Computed values

Hf3Ge2SiN8 (R3m, rhombohedral) by PBEsol => formation energy -0.95 eV/atom
In6AlAs6Bi (R3m, rhombohedral) by HSE06 (remark: doubtful: it includes the strain energy of another functional's geometry) => formation energy -0.31 eV/atom
Mo3Co4Sn2 (P-3m1) by PET-OMat-S (machine-learned potential) => formation energy 0.18 eV/atom
AlMn2MoB4 (Pmmm, orthorhombic) by MACE-MPA-0 (machine-learned potential) => formation energy -0.44 eV/atom
La2YSbP (Pmc21) by PET-MAD-S 1.6 (machine-learned potential) => formation energy -1.32 eV/atom
Sn3IrCe (I4mm, tetragonal) by SevenNet-0 (machine-learned potential) (remark: doubtful: it relaxed to a cell whose proportions differ from the given one's by over 8%) => formation energy -0.48 eV/atom
Al7Cu6Co (P2/m, monoclinic) by r2SCAN+rVV10 => formation energy -0.25 eV/atom
BiNi6Cr (P4/mmm, tetragonal) by PBEsol => formation energy 0.08 eV/atom
TiSrBaS4 (I4mm, tetragonal) by PBEsol => formation energy -1.82 eV/atom
Zn5In7 (Pmm2, orthorhombic) by PBEsol => formation energy 0.11 eV/atom
CaCoNiGa2 (P42/mmc) by HSE06 (remark: doubtful: it includes the strain energy of another functional's geometry) => formation energy -0.21 eV/atom
GaInNa2Se4 (I-4, tetragonal) by OFR2 => formation energy -0.89 eV/atom
Ba2Cu2CoO2Se2 (I4/mmm) by AM05 (remark: doubtful: it includes the strain energy of another functional's geometry) => formation energy -1.22 eV/atom
C12H18Cd2Cl4N6Te2 (P-1, triclinic) by MS2 (remark: doubtful: it includes the strain energy of another functional's geometry) => formation energy -0.19 eV/atom
Pt2CoAl2 (I4/mmm) by r2SCAN => formation energy -0.61 eV/atom
Ir3PtCu2Al10 (Amm2) by r2SCAN => formation energy -0.60 eV/atom
MnBSn (P21/m) by r2SCAN (remark: doubtful: the cells may be in different spin or electronic states, so their differences needn't come from the stated change) => formation energy 0.44 eV/atom
PdOsHf2P2 (P-4m2, tetragonal) by MS1 => formation energy -0.65 eV/atom
Zr4N5 (C2/m, monoclinic) by PBEsol => formation energy -1.75 eV/atom
BeMnSe2 (I-42d, tetragonal) by PBEsol (remark: not the ground state) => formation energy -0.46 eV/atom
Al2B3N3Sb2 (R3m) by vdW-DF2 => formation energy 0.08 eV/atom
GaCuNi3Ca2Si (P3m1, trigonal) by HSE06 => formation energy -0.40 eV/atom
MgGa2GeO6 (R3) by PBEsol => formation energy -2.10 eV/atom
In4AuP2 (C2/m, monoclinic) by HSE06 (remark: doubtful: it relaxed to a cell whose proportions differ from the given one's by over 8%) => formation energy -0.06 eV/atom